DFT results

AM05 run on Ni₆Co₃Ru₂Fe (Cm, monoclinic) (remark: doubtful: it includes the strain energy of another functional's geometry) finished: energy of mixing ΔE_mix (reference states: FeCoNi₂ and RuCoNi₂, both in space group R3m) = -12.93 meV atom⁻¹